Computed values

1. 4H-silicon carbide, interstitial Ag (Ag_i), 4H polytype, charge 0, spin 1/2, about Cs symmetry, nucleus: Si with 3 C at 1.79 to 1.96 Å, 1 Ag at 2.15 Å and 3 Si at 2.44 to 2.55 Å, with the most spin: DD-PBE0 on HSE06 geometries (remark: this charge is never the stable one) N↑ − N↓ in the atom's Voronoi cell 0.316 electrons
2. C-type yttrium oxide, complex formed by an Al substitutional on Y and an O interstitial (Al_Y–O_i), charge +1, spin 1/2, on the Y site with 6 O at a mean 2.28 Å, about C1 symmetry, nucleus: Y with 6 O at 2.22 to 2.36 Å, 2.32 Å from the atom with the most spin: r2SCAN on HSE06 geometries (remark: this charge is never the stable one) N↑ − N↓ in the atom's Voronoi cell -0.007 electrons
3. monoclinic hafnium oxide, complex formed by a La substitutional on Hf and a Nb substitutional on Hf (La_Hf–Nb_Hf), charge -1, spin 1/2, about C1 symmetry, nucleus: Hf with 7 O at 2.04 to 2.25 Å, 3.51 Å from the atom with the most spin: PBEsol on HSE06 geometries N↑ − N↓ in the atom's Voronoi cell 0.003 electrons
4. zinc-blende SiGe (space group F-43m, cubic), Y substitutional on Si (Y_Si), an ordered alloy, charge 0, spin 1/2, about Cs symmetry, nucleus: Si with 4 Ge at 2.38 to 2.41 Å, 5.28 Å from the atom with the most spin, mean of 2 alike: PBEsol on HSE06 geometries (remark: sensitive to the k-mesh) N↑ − N↓ in the atom's Voronoi cell 0.008 electrons
5. zircon (ZrSiO4), complex formed by a N substitutional on O and the O vacancy (N_O–V_O), charge 0, spin 1/2, about Cs symmetry, nucleus: Si with 4 O at 1.63 to 1.65 Å, 5.54 Å from the atom with the most spin: DD-PBE0 on HSE06 geometries (remark: this charge is never the stable one) N↑ − N↓ in the atom's Voronoi cell 0.003 electrons
6. hexagonal lanthanum oxide (space group P-3m1, trigonal), Co substitutional on La (Co_La), charge -1, spin 3/2, about C3v symmetry, nucleus: La with 7 O at 2.37 to 2.84 Å, 3.92 Å from the atom with the most spin, mean of 6 alike: PBEsol on HSE06 geometries N↑ − N↓ in the atom's Voronoi cell 0.005 electrons
7. α-Al2O3 (space group R-3c), Re on Al's site, charge +1, spin 3/2, about C3 symmetry, nucleus: Re with 6 O at 1.98 to 2.02 Å, part of the defect and with the most spin: r2SCAN on HSE06 geometries N↑ − N↓ in the atom's Voronoi cell 2.218 electrons
8. α-quartz SiO2 (space group P3221), C on Si's site next to Hf on Si's site, charge +1, spin 1/2, about C1 symmetry, nucleus: Si with 4 O at 1.61 to 1.62 Å, 3.94 Å from the atom with the most spin: DFT-HSE06 N↑ − N↓ in the atom's Voronoi cell 0.000 electrons
9. baddeleyite (zirconia), Mn substitutional on Zr (Mn_Zr), charge -2, spin 5/2, about C1 symmetry, nucleus: Mn with 7 O at 2.09 to 2.45 Å, part of the defect and with the most spin: DFT-HSE06 N↑ − N↓ in the atom's Voronoi cell 4.663 electrons, atomic s spin population ρs (PAW sphere) 0.018 electrons, spin-up minus spin-down p occupation in the atom's PAW sphere 0.021 electrons, integrated d spin density inside the atomic PAW sphere 4.545 electrons
10. GaAs (gallium arsenide), complex formed by a Sn substitutional on Ga and the As vacancy (Sn_Ga–V_As), charge +1, spin 1/2, about Cs symmetry, nucleus: Ga with 4 As at 2.45 to 2.46 Å, 4.13 Å from the atom with the most spin, mean of 2 alike: r2SCAN on HSE06 geometries (remark: this charge is never the stable one) N↑ − N↓ in the atom's Voronoi cell 0.025 electrons
11. rutile tin dioxide (space group P42/mnm, tetragonal), Ni substitutional on Sn (Ni_Sn), charge -2, spin 1, about D2h symmetry, nucleus: Sn with 6 O at 2.01 to 2.10 Å, 3.14 Å from the atom with the most spin, mean of 2 alike: r2SCAN on HSE06 geometries N↑ − N↓ in the atom's Voronoi cell 0.001 electrons
12. Si2N2O (disilicon dinitride oxide) (space group Cmc21, orthorhombic), complex formed by a F substitutional on O and a P substitutional on Si (F_O–P_Si), charge -1, spin 1/2, about C1 symmetry, nucleus: Si with 1 O at 1.63 Å and 3 N at 1.70 to 1.73 Å, 4.7 Å from the atom with the most spin: DFT-HSE06 (remark: this charge is never the stable one) N↑ − N↓ in the atom's Voronoi cell 0.011 electrons, atomic s spin population ρs (PAW sphere) 0.005 electrons, spin-up minus spin-down p occupation in the atom's PAW sphere 0.006 electrons, integrated d spin density inside the atomic PAW sphere 0.001 electrons
13. diamond (carbon), complex formed by a Ge substitutional and a Mg substitutional (Ge_C–Mg_C), charge +1, spin 1/2, about Cs symmetry, nucleus: C with 3 C at 1.47 to 1.60 Å and 1 Mg at 1.86 Å, with the most spin: r2SCAN on HSE06 geometries N↑ − N↓ in the atom's Voronoi cell 0.295 electrons
14. Si (silicon), complex formed by a Te substitutional and a Zn substitutional (Te_Si–Zn_Si), charge +1, spin 1/2, about Cs symmetry, nucleus: Si with 4 Si at 2.36 to 2.37 Å, 3.8 Å from the atom with the most spin, mean of 2 alike: DD-PBE0 on HSE06 geometries (remark: probably depends on the cell's size) N↑ − N↓ in the atom's Voronoi cell 0.025 electrons
15. β-silicon nitride, complex formed by a Hf substitutional on Si and a P substitutional on Si (Hf_Si–P_Si), charge 0, spin 1/2, about C1 symmetry, nucleus: P with 4 N at 1.57 to 1.67 Å, part of the defect, 3.07 Å from the atom with the most spin: PBEsol on HSE06 geometries (remark: this charge is never the stable one) N↑ − N↓ in the atom's Voronoi cell 0.026 electrons
16. AlN (aluminum nitride), Ta substitutional on Al (Ta_Al), charge -1, spin 3/2, about Cs symmetry, nucleus: Al with 4 N at 1.85 to 1.92 Å, 2.93 Å from the atom with the most spin, mean of 2 alike: DFT-HSE06 (remark: sensitive to the k-mesh) N↑ − N↓ in the atom's Voronoi cell 0.036 electrons, atomic s spin population ρs (PAW sphere) 0.002 electrons, spin-up minus spin-down p occupation in the atom's PAW sphere 0.002 electrons, integrated d spin density inside the atomic PAW sphere 0.006 electrons